Computed values

uncoated AlN(10-10) substrate, ordered monolayer of the carboxylic acid C7HF5O2 (R-COOH → RCOO* + H*, R = pentafluorophenyl, H* on a surface anion), 4.32 molecules per nm², 2 per cell; BEEF-vdW on rev-vdW-DF2 geometries (remark: not checked against measurements); energy of reaction per attached molecule starting from the unfunctionalised substrate and the gas (negative if downhill): -4.16 eV
bare (111)-oriented aluminum surface, ordered monolayer of the phosphonic acid C6H7O3P (R-PO(OH)2 → RPO3* + H2, R = phenyl), 3.63 molecules per nm², 1 per cell; BEEF-vdW on rev-vdW-DF2 geometries (remark: not checked against measurements; a thicker slab binds a little more weakly); energy of reaction per attached molecule starting from the unfunctionalised substrate and the gas (negative if downhill): -3.34 eV
bare (0001)-oriented rhenium surface, ordered monolayer of the amine C10H6F17N (R-NH2 → RNH2*, R = 1H,1H,2H,2H-perfluorodecyl), 2.54 molecules per nm², 1 per cell; rev-vdW-DF2 (remark: not checked against measurements); energy of reaction per attached molecule starting from the unfunctionalised substrate and the gas (negative if downhill): -1.86 eV; reaction energy per unit area relative to the uncoated surface and gas-phase molecules (negative = favorable): -4.7 eV/nm²; bare-surface work function Φ_0: 5.28 eV
bare (111)-oriented rhodium surface, ordered monolayer of the phosphonic acid C11H23O3P (R-PO(OH)2 → RPO3H* + ½ H2, R = undec-10-enyl), 4.02 molecules per nm², 1 per cell; r²SCAN+rVV10 on rev-vdW-DF2 geometries (remark: not checked against measurements); energy of reaction per attached molecule starting from the unfunctionalised substrate and the gas (negative if downhill): -2.63 eV; bare-surface work function Φ_0: 5.25 eV
clean rutile TiO2(110), ordered monolayer of the thiol C11H25NS (R-SH → RS* + H*, R = 11-aminoundecyl, H* on a surface anion), 3.49 molecules per nm², 2 per cell; BEEF-vdW on rev-vdW-DF2 geometries (remark: not checked against measurements; sensitive to the slab's thickness; protons moved, so the layer isn't quite the equation's product); energy of reaction per attached molecule starting from the unfunctionalised substrate and the gas (negative if downhill): -1.03 eV
uncoated wurtzite-phase ZnO (10-10), ordered monolayer of the carboxylic acid C11H5F17O2 (R-COOH → RCOO* + H*, R = 1H,1H,2H,2H-perfluorodecyl, H* on a surface anion), 1.99 molecules per nm², 1 per cell; BEEF-vdW on rev-vdW-DF2 geometries (remark: not checked against measurements); energy of reaction per attached molecule starting from the unfunctionalised substrate and the gas (negative if downhill): -2.91 eV
bare tetragonal SrTiO3(001), TiO2-ended, ordered monolayer of the sulfonic acid C8H18O3S (R-SO3H → RSO3* + H*, R = octyl, H* on a surface anion), 2.2 molecules per nm², 2 per cell; r²SCAN+rVV10 on rev-vdW-DF2 geometries (remark: not checked against measurements); energy of reaction per attached molecule starting from the unfunctionalised substrate and the gas (negative if downhill): -3.55 eV
bare NiAl(110), ordered monolayer of the thiol C7H8S (R-SH → RS* + ½ H2, R = benzyl), 4.33 molecules per nm², 2 per cell; rev-vdW-DF2 (remark: not checked against measurements); energy of reaction per attached molecule starting from the unfunctionalised substrate and the gas (negative if downhill): -1.57 eV; reaction energy per unit area relative to the uncoated surface and gas-phase molecules (negative = favorable): -6.8 eV/nm²; bare-surface work function Φ_0: 4.92 eV
bare (1-102) surface of α-Al2O3, ordered monolayer of the thiol C8H18S (R-SH → RS* + H*, R = octyl, H* on a surface anion), 4.11 molecules per nm², 1 per cell; rev-vdW-DF2 (remark: not checked against measurements); energy of reaction per attached molecule starting from the unfunctionalised substrate and the gas (negative if downhill): -2.06 eV; reaction energy per unit area relative to the uncoated surface and gas-phase molecules (negative = favorable): -8.5 eV/nm²
clean rutile SnO2(110), ordered monolayer of the carboxylic acid C9H18O2 (R-COOH → RCOO* + H*, R = octyl, H* on a surface anion), 4.66 molecules per nm², 2 per cell; optB88-vdW on rev-vdW-DF2 geometries (remark: not checked against measurements; sensitive to the slab's thickness; not every molecule is bonded to the surface; protons moved, so the layer isn't quite the equation's product); energy of reaction per attached molecule starting from the unfunctionalised substrate and the gas (negative if downhill): -2.77 eV
bare Ta(110), ordered monolayer of the thiol C6H5F9S (R-SH → RS* + ½ H2, R = 1H,1H,2H,2H-perfluorohexyl), 2.61 molecules per nm², 1 per cell; BEEF-vdW on rev-vdW-DF2 geometries (remark: not checked against measurements); energy of reaction per attached molecule starting from the unfunctionalised substrate and the gas (negative if downhill): -3.06 eV; bare-surface work function Φ_0: 5.01 eV
bare (111)-oriented platinum surface, ordered monolayer of the carboxylic acid C8H8O2 (R-COOH → RCOO* + ½ H2, R = benzyl), 4.28 molecules per nm², 2 per cell; BEEF-vdW on rev-vdW-DF2 geometries (remark: not checked against measurements); energy of reaction per attached molecule starting from the unfunctionalised substrate and the gas (negative if downhill): 0.03 eV; bare-surface work function Φ_0: 5.92 eV
bare monoclinic ZrO2(-111), ordered monolayer of the thiol C6H5F9S (R-SH → RS* + H*, R = 1H,1H,2H,2H-perfluorohexyl, H* on a surface anion), 2.25 molecules per nm², 1 per cell; r²SCAN+rVV10 on rev-vdW-DF2 geometries (remark: not checked against measurements); energy of reaction per attached molecule starting from the unfunctionalised substrate and the gas (negative if downhill): -2.21 eV
bare (111)-oriented nickel surface, ordered monolayer of the amine C10H6F17N (R-NH2 → RNH2*, R = 1H,1H,2H,2H-perfluorodecyl), 2.75 molecules per nm², 1 per cell; rev-vdW-DF2 (remark: not checked against measurements); energy of reaction per attached molecule starting from the unfunctionalised substrate and the gas (negative if downhill): -1.72 eV; reaction energy per unit area relative to the uncoated surface and gas-phase molecules (negative = favorable): -4.7 eV/nm²; bare-surface work function Φ_0: 5.36 eV
Ge(100)-(2×1):H with one H per dimer Ge, ordered monolayer of the alkene C14H25F3 (Ge-H* + R-CH=CH2 → Ge-CH2CH2R*, R = 12,12,12-trifluorododecyl), 3.13 molecules per nm², 2 per cell; BEEF-vdW on rev-vdW-DF2 geometries (remark: not checked against measurements); energy of reaction per attached molecule starting from the unfunctionalised substrate and the gas (negative if downhill): -1.99 eV
bare MgO(100), ordered monolayer of the carboxylic acid C9H18O2 (R-COOH → RCOO* + H*, R = octyl, H* on a surface anion), 4.55 molecules per nm², 2 per cell; rev-vdW-DF2 (remark: not checked against measurements); energy of reaction per attached molecule starting from the unfunctionalised substrate and the gas (negative if downhill): -2.05 eV; reaction energy per unit area relative to the uncoated surface and gas-phase molecules (negative = favorable): -9.3 eV/nm²